rock salt PbSe in Fm-3m, Ca on the Pb site, on 1 of 16 sublattice sites | HSE06 | calculated maximum gap around the Fermi energy 0.799 eV | calculated electronic gap between occupied and empty levels 0.799 eV; vs observed: undoped PbSe (halite, Fm-3m): band gap = 0.26 eV (298 K)
In5Ga2P6As in Cm | LDA | calculated maximum gap around the Fermi energy 0.442 eV | calculated electronic gap between occupied and empty levels 0.442 eV